{"compound": "Ni₃Si", "space_group": "No. 221", "system": "hydrogen trapped by the nickel vacancy", "method": "PBEsol on rescaled r2SCAN geometries", "remark": "not checked against measurements", "log10 of the vacancies per host atom needed to trap half of the H (100 °C)": -6.9, "log10 of the vacancies per host atom needed to trap half of the H (400 °C)": -4.2, "log10 of the vacancies per host atom needed to trap half of the H (800 °C)": -3.0}